{"compound": "CsVBr3", "space_group": "P63/mmc", "method": "PBEsol", "remark": "not the ground state", "calculated band gap [eV]": 0.20}
{"compound": "orthorhombic CaCl2", "space_group": "Pnnm", "experiment": "band gap 10.5 eV (single crystal, XPS and quantum yield)", "method": "revPBE", "calculated band gap [eV]": 5.59}
{"compound": "GeSc2Te4", "space_group": "R-3m", "method": "HSE06", "calculated band gap [eV]": 1.26}
{"compound": "ordered Hf0.5Ti0.5GeO4", "space_group": "C222", "method": "vdW-DF-cx", "calculated band gap [eV]": 2.96}
{"compound": "InSbSeTe2", "system": "two-dimensional structure, +1% in-plane biaxial strain", "method": "HSEsol", "calculated band gap [eV]": 1.07}
{"compound": "HfSSe", "space_group": "P-3m1", "method": "LDA (VWN)", "remark": "doubtful: the gap is so narrow that the bands may be crossed or inverted", "calculated band gap [eV]": 0.03}
{"compound": "SiC", "space_group": "P-6m2", "experiment": "SiC (4H, P63mc): band gap 3.26 eV (300 K)", "method": "HSE06@PBE", "calculated band gap [eV]": 1.43}
{"compound": "Fe4Se3Te", "space_group": "Pmm2", "system": "-1% biaxial strain in the (001) plane", "method": "PBEsol", "calculated band gap [eV]": 0.00}
{"compound": "BiScO3", "space_group": "P3m1", "method": "WC", "calculated band gap [eV]": 1.34}
{"compound": "rhombohedral GeTe", "system": "under biaxial strain of +1.6% in the (0001) plane", "experiment": "unstrained GeTe (R3m): optical gap 0.5 eV", "method": "GW (G₀W₀@PBE)", "calculated band gap [eV]": 0.59}
{"compound": "ordered AlP0.5As0.5", "space_group": "R3m", "system": "under biaxial strain of +4.5% in the (0001) plane", "method": "GW (G₀W₀@PBE)", "calculated band gap [eV]": 1.85}
{"compound": "In5GaAs6", "space_group": "P-4m2", "method": "PBEsol", "calculated band gap [eV]": 0.00}
{"compound": "LiBeP", "space_group": "P4/nmm", "system": "under biaxial strain of +1.5% in the (001) plane", "method": "HSE06", "calculated band gap [eV]": 1.83}
{"compound": "K2Na2OBr2", "space_group": "I4/mmm", "method": "PBE+D3(BJ)", "calculated band gap [eV]": 1.19}
{"compound": "rock-salt CdS", "space_group": "Fm-3m", "system": "started as rocksalt", "experiment": "CdS (hexagonal, P63mc): band gap 2.42 eV", "method": "HSE06", "calculated band gap [eV]": 1.25}
{"compound": "Rb2NaBiCl6", "space_group": "P4/mmm", "method": "PBE", "calculated band gap [eV]": 1.62}
{"compound": "ordered Mg0.75Zn0.25O", "space_group": "Pm-3m", "method": "PBE", "calculated band gap [eV]": 2.12}
{"compound": "PbZn2S2Se", "space_group": "P3m1", "method": "HSEsol", "calculated band gap [eV]": 0.81}
{"compound": "Cs2SiF6", "space_group": "Fm-3m", "system": "at a pressure of 5 GPa", "method": "mBJ+SOC", "calculated band gap [eV]": 11.01}
{"compound": "AgCuAl2", "space_group": "P-6m2", "method": "PBEsol", "calculated band gap [eV]": 0.00}
{"compound": "ZrPtS4", "space_group": "P2/m", "method": "PBE0@PBE", "remark": "doubtful: the step to a band edge, which was taken from another method's bands, may not hold here", "calculated band gap [eV]": 1.80}
{"compound": "ordered LiTa0.5Nb0.5O3", "space_group": "R-3", "system": "under uniaxial strain of -3.6% in the [0001] direction", "method": "LDA", "calculated band gap [eV]": 2.74}
{"compound": "ordered InTe0.5Se0.5", "space_group": "Cm", "system": "shear strain of +2.25% between the [001] and [010] directions", "method": "PBE0@PBE", "calculated band gap [eV]": 1.44}
{"compound": "Sr3HfTiO7", "space_group": "I4mm", "system": "under biaxial strain of -1.2% in the (001) plane", "method": "PBE0", "calculated band gap [eV]": 4.16}
{"compound": "Sr3GeSe", "space_group": "P3m1", "method": "PBE", "calculated band gap [eV]": 0.25}
{"compound": "ScGe2SbTe5", "space_group": "P3m1", "system": "under biaxial strain of +1% in the (0001) plane", "method": "LDA", "calculated band gap [eV]": 0.29}
{"compound": "cubic ZnIn2S4", "experiment": "band gap 2.4 eV (spinel, 80 K, photoluminescence and resonant Raman)", "method": "HSE06", "calculated band gap [eV]": 2.49}
{"compound": "hcp Ag", "space_group": "P63/mmc", "system": "under biaxial strain of -2% in the (0001) plane", "experiment": "unstrained Ag (phase not stated): band gap 0 eV (a metal, no gap)", "method": "revPBE+D3(BJ)", "calculated band gap [eV]": 0.00}
{"compound": "RbCl", "space_group": "Pm-3m", "system": "-1% biaxial strain in the (110) plane", "experiment": "unstrained RbCl (NaCl type, Fm-3m): band gap 8.2 eV", "method": "HSE06@PBE", "calculated band gap [eV]": 6.48}
{"compound": "BiSbNb2Cl16", "space_group": "C2", "method": "PBE", "calculated band gap [eV]": 1.56}
{"compound": "FeAsCl", "space_group": "Pmn21", "system": "at a pressure of 2.5 GPa", "method": "PBEsol", "calculated band gap [eV]": 0.37}
{"compound": "HfSi2O6", "space_group": "C2", "method": "HSE03", "calculated band gap [eV]": 6.43}